SevenNet-l3i5+D3(BJ) (machine-learned potential) run on Eu2H3Br (P-3m1), (11-20) surface, 4.0 Å film finished: surface energy = 0.60 J/m2
MACE-MPA-0 (machine-learned potential) run on SnGa2Al3La3O14 (P321) finished: shear modulus (Hill average) = 40.26 GPa, Young's modulus (Hill average) = 109.2 GPa, elastic constant C11 = 165.8 GPa, elastic constant C12 = 102.8 GPa, elastic constant C13 = 92.47 GPa, elastic constant C33 = 242.1 GPa
DFT-PBEsol run on Bi4UY3 (Pm-3m) finished: bulk modulus = 61 GPa
vdW-DF3-opt1 run on Cu3Au-type SnNi3, point defect Ir_Ni, 1 in 24 finished: density of states within about 0.4 eV of the Fermi level = 0.909 states/eV per atom
DFT-PBEsol run on CoPTe (010) surface (P21/c), 8.7 Å film finished: work function = 4.82 eV
mBEEF run on AuKC2 (P4/mmm), point defect Hg_Au, 1 in 8 (remark: doubtful: it includes the strain energy of another functional's geometry) finished: substitution energy = 1.81 eV
HISS run on ZrScMg (001) surface (P4/nmm), 13.4 Å film (remark: doubtful: it includes the strain energy of another functional's geometry) finished: surface energy = 1.62 J/m2
DFT-PBEsol run on Pd8Fe2Sb (C2/m) finished: net magnetic moment = 0.70 μB/atom
BEEF-vdW run on GaCo3Hf3 (Cmcm), point defect Sn_Ga, 1 in 6 finished: density of states within about 0.4 eV of the Fermi level = 0.839 states/eV per atom
DFT (LDA) run on Al2IrV (Fm-3m) finished: computed band gap = 0.00 eV
DFT-r2SCAN run on SnRhZrLi (F-43m) finished: mean electron effective mass = 2.46 m_e
DFT-HSE06 run on CuAu3 (11-20) surface (R-3m), 8.5 Å film finished: work function = 4.78 eV
r2SCAN+SOC run on Ca2Pd4SnGe3 (P-4m2) finished: density of states within about 0.4 eV of the Fermi level = 0.459 states/eV per atom
DFT (LDA) run on Sn4Ge4SSe7 (Pm), point defect Br_Se (site 5 of 5), 1 in 14 finished: computed widest gap near the Fermi level = 0.482 eV, computed gap between filled and empty levels = 0.000 eV
PET-OMat-S (machine-learned potential) run on InAl2P2Sb (Imm2) finished: volume = 25.4 Å³/atom
DFT-HSE06 run on RbBeCl3 (C2/m), neutral Cl interstitial, 30-atom cell finished: largest shift of a host atom = 2.503 Å
DFT-r2SCAN run on Mg2Rh2Zn (P4/mbm), (100) surface, 12.9 Å film finished: surface energy = 1.74 J/m2
rVV10 run on VTe4 (P4/nbm), sheet, 1 layer finished: cleavage energy = 0.39 J/m2
TASK run on Co2RaF6 (P-31m) finished: largest spin moment on one atom = 2.799 μB
DFT-r2SCAN run on Zn2OSe (I-42d) finished: volume = 16.5 Å³/atom
GFN1-xTB (tight binding) run on MoWNbSe6 (Cm), point defect As_Se (site 3 of 6), 1 in 18 finished: density of states within about 0.4 eV of the Fermi level = 0.589 states/eV per atom
PET-MAD-S 1.6 (machine-learned potential) run on Pd2CuAl3 (P4/mmm) finished: volume = 13.8 Å³/atom
DFT-PBEsol run on Co6Nb5Ta2 (R-3m) finished: bulk modulus = 237 GPa
DFT-HSE06 run on Ti4TaRu (C2/m), Hf substituting for Ti (next to 1 Ru), 1 in 24 finished: density of states within about 0.4 eV of the Fermi level = 0.694 states/eV per atom